Calculated properties

With optB88-vdW, we obtain for Pt4AgTi3Cu2 (No. 47) (remark: doubtful: it includes the strain energy of another functional's geometry) a formation energy referenced to the Pmmm phases of Pt4AgCu5 and Pt4AgTi5 of -97.13 meV atom⁻¹.